gaseous ScCp2⁻, triplet, anion of: bis(cyclopentadienyl)scandium by r2SCAN-D4//ωB97X-D3(BJ) (remark: the singlet is spin-contaminated, so the true gap is probably about twice this; a ground state's spin is unsure; more diffuse functions might bind the anion more; the ion is at best metastable) -> ΔE_elec(singlet − triplet) 0.09 eV
gaseous Ni(NH2)⁻, triplet, anion of: amidonickel by r2SCAN-D4//ωB97X-D3(BJ) (remark: the singlet is spin-contaminated, so the true gap is probably about twice this; a ground state's spin is unsure) -> ΔE_elec(singlet − triplet) 0.20 eV
gaseous ZrBr⁻, triplet, anion of: zirconium monobromide by r2SCAN-D4//ωB97X-D3(BJ) (remark: the singlet is spin-contaminated, so the true gap is probably about twice this) -> ΔE_elec(singlet − triplet) 0.23 eV
gaseous Ru(NMe2)2, name: bis(dimethylamido)ruthenium by PBE0-D3(BJ)//ωB97X-D3(BJ) (remark: the singlet is spin-contaminated, so the true gap is probably about twice this) -> ΔE_elec(singlet − triplet) 0.24 eV
gaseous CH⁻, triplet, anion of: methylidyne by B2GP-PLYP-D3(BJ)//ωB97X-D3(BJ) (remark: the singlet is spin-contaminated, so the true gap is probably about twice this) -> ΔE_elec(singlet − triplet) 0.36 eV
gaseous RhI, name: rhodium monoiodide by PBE0-D3(BJ)//ωB97X-D3(BJ) (remark: the singlet is spin-contaminated, so the true gap is probably about twice this) -> ΔE_elec(singlet − triplet) 0.34 eV
gaseous MoSF⁺, triplet, cation of: fluorosulfidomolybdenum by B2GP-PLYP-D3(BJ)//ωB97X-D3(BJ) (remark: the singlet is spin-contaminated, so the true gap is probably about twice this; spin-contaminated) -> ΔE_elec(singlet − triplet) 0.07 eV
gaseous IrHCl⁺, triplet, cation of: chlorohydridoiridium by r2SCAN-D4//ωB97X-D3(BJ) (remark: the singlet is spin-contaminated, so the true gap is probably about twice this) -> ΔE_elec(singlet − triplet) 0.20 eV
gaseous MoCl3(OMe), name: trichloro(methoxo)molybdenum by r2SCAN-D4//ωB97X-D3(BJ) (remark: the singlet is spin-contaminated, so the true gap is probably about twice this) -> ΔE_elec(singlet − triplet) 0.38 eV
gaseous WCpH2⁻, triplet, anion of: (cyclopentadienyl)dihydridotungsten by ωB97M-V//ωB97X-D3(BJ) (remark: the singlet is spin-contaminated, so the true gap may differ much) -> ΔE_elec(singlet − triplet) 0.22 eV
gaseous SiH3OO⁺, triplet, cation of: silylperoxyl radical by ωB97M-V//ωB97X-D3(BJ) (remark: the singlet is spin-contaminated, so the true gap is probably about twice this; the ion is at best metastable) -> ΔE_elec(singlet − triplet) 0.49 eV
gaseous RhFCl⁺, triplet, cation of: chlorofluororhodium by PBE0-D3(BJ)//ωB97X-D3(BJ) (remark: the singlet is spin-contaminated, so the true gap is probably about twice this; a ground state's spin is unsure) -> ΔE_elec(singlet − triplet) 0.25 eV
gaseous TiF2Cl⁻, triplet, anion of: chlorodifluorotitanium by ωB97M-V//ωB97X-D3(BJ) (remark: the singlet is spin-contaminated, so the true gap may differ much; a ground state's spin is unsure) -> ΔE_elec(singlet − triplet) 0.11 eV
gaseous Ta(OH)2⁻, triplet, anion of: dihydroxotantalum by r2SCAN-D4//ωB97X-D3(BJ) (remark: the singlet is spin-contaminated, so the true gap is probably about twice this) -> ΔE_elec(singlet − triplet) 0.01 eV
gaseous TaF2⁺, triplet, cation of: tantalum difluoride by ωB97M-V//ωB97X-D3(BJ) (remark: the singlet is spin-contaminated, so the true gap is probably about twice this) -> ΔE_elec(singlet − triplet) 0.17 eV
gaseous Rh(OAc), name: (acetato)rhodium by ωB97M-V//ωB97X-D3(BJ) (remark: the singlet is spin-contaminated, so the true gap may differ much) -> ΔE_elec(singlet − triplet) 0.18 eV